DFT results

formula  symmetry  case  functional  remark  result
Au2Pd3Pt  P4/mmm, #123  -  DFT-r2SCAN  -  density of states within about 0.4 eV of the Fermi level 1.045 states/eV per atom
TaMoCo5Pt  P1  -  DFT-r2SCAN  doubtful  energy of formation -0.10 eV/atom
SiTaW  Pnma, #62  molybdenum replacing tantalum (Mo(Ta)), substituted fraction x = 1/8  DFT-HSE06  doubtful: the cell isn't fully relaxed  density of states within about 0.4 eV of the Fermi level 0.466 states/eV per atom
CCsNSe(100) surface  Pnma, #62  4.0 Å slab  DFT-HSE06  -  computed smallest direct gap 4.778 eV
LiLuS2  I4_1/amd, #141  -  optB88-vdW  -  bulk modulus 61 GPa
CuMgO4Pd  Imma, #74  neutral palladium vacancy defect (v(Pd)), 28-atom supercell  DFT-PBEsol  doubtful: the moment doesn't fit the electron count, so bands are partly filled on this k-mesh  net spin moment of the cell 6.934 μB; largest spin moment on one atom 0.766 μB
wurtzite-stannite Cu2HgS4Si  -  tin replacing copper (Sn(Cu)), substituted fraction x = 1/8  DFT-r2SCAN  -  computed widest gap near the Fermi level 0.693 eV; computed gap between filled and empty levels 0.000 eV
Sc4Pd2Al  R-3m  (0001) surface, 22.0 Å film  rev-vdW-DF2  -  density of states within about 0.2 eV of the Fermi level 0.774 states/eV per atom
PdSiS2Se  C2/m  Bi substituting for Se, 1 in 6  SOGGA  -  computed widest gap near the Fermi level 0.353 eV; computed gap between filled and empty levels 0.100 eV
BrPZn2  P-4m2, #115  neutral bromine vacancy defect (v(Br)), 32-atom supercell  DD-RSH-CAM  doubtful: the moment doesn't fit the electron count, so bands are partly filled on this k-mesh  computed widest gap near the Fermi level 1.376 eV; computed gap between filled and empty levels 0.000 eV; net spin moment of the cell 0.750 μB; largest spin moment on one atom 0.026 μB
galena (lead monosulfide)  -  tungsten replacing lead (W(Pb)), substituted fraction x = 1/16  r2SCAN+rVV10  -  substitution energy 3.35 eV
AuPSr  P-6m2, #187  silver replacing strontium (Ag(Sr)) (site 1 of 2), substituted fraction x = 1/12  r2SCAN+SOC  doubtful: it includes the strain energy of another functional's geometry  substitution energy 3.42 eV
LiNb3O12Sr4  Im-3m, #229  -  vdW-DF-C09  doubtful: it includes the strain energy of another functional's geometry  energy of formation -3.19 eV/atom
C14 Ru2Y(10-10) surface  -  4.5 Å slab  r2SCAN+SOC  -  density of states within about 0.2 eV of the Fermi level 1.352 states/eV per atom
LiAlH4  I41/a  (001) surface, 10.4 Å film  HSEsol  -  electron affinity 2.03 eV
PdZn5  P-62m  -  DFT-PBEsol  without LO-TO splitting  top optical phonon 228 cm-1